## (101̄1) CInNb₂ MAX phase surface (P6₃/mmc, hexagonal)
r2SCAN results
surface energy: 1.98 J/m2

## CaTh3P4 (Cmmm), (010) surface
r²SCAN+rVV10 results
surface energy: 1.01 J/m2

## Mo5Mn (P4/mmm), (112) surface
r2SCAN results
surface energy: 3.04 J/m2

## (1 0 1) tetragonal ordered Mg₀.₂Cd₀.₈Te surface (I4̄m2, tetragonal)
r²SCAN+rVV10 results
surface energy: 0.45 J/m2

## Tb2RhIr (Fm-3m), (110) surface
r2SCAN results
surface energy: 1.45 J/m2

## (1 5 0) orthorhombic BTaW surface (Cmcm, orthorhombic)
r2SCAN results
surface energy: 3.59 J/m2

## (1 0 0) tetragonal CoLaSb₂ surface (P4/nmm, tetragonal)
r2SCAN results
surface energy: 0.91 J/m2

## (1 0 0) tetragonal Ag₂CuTaTe₄ surface (P4̄2m, tetragonal)
r²SCAN+rVV10 results
surface energy: 0.44 J/m2